Simulation summary

* orthorhombic PbGeSnSSe2 in Amm2: SevenNet-0 (machine-learned potential) cell volume per atom 27 Å³ per atom
* BaCaH2O2At2 in Cm: AM05 cell volume per atom 25 Å³ per atom
* SrCaPtAu in C2: hybrid DFT (HSE06) cell volume per atom 26 Å³ per atom
* YTeBr in Pmmn, +2% biaxial strain in the (001) plane: r²SCAN+D3(BJ) cell volume per atom 36 Å³ per atom
* monoclinic Ta3Mo in P2/m: CHGNet 0.3.0 (machine-learned potential) cell volume per atom 18 Å³ per atom
* PbCd2SSe2 in P-3m1: optB88-vdW cell volume per atom 24 Å³ per atom
* trigonal Mg2In2S2Se3 in P-3m1: DFT (LDA) cell volume per atom 23 Å³ per atom
* rhombohedral Mg2AuZn3 in R-3m: AM05 cell volume per atom 16 Å³ per atom
* rhombohedral MoAu4 in R-3m: EAM (force field) cell volume per atom 17 Å³ per atom
* monoclinic InAl3N3Sb in Pm: PET-OMAD-S (machine-learned potential) cell volume per atom 15 Å³ per atom
* rhombohedral Sc2Ru3Pt in R-3m: DFT-PBEsol cell volume per atom 16 Å³ per atom
* tetragonal Sc3RhZn2 in P4/mmm: DFT-PBEsol cell volume per atom 17 Å³ per atom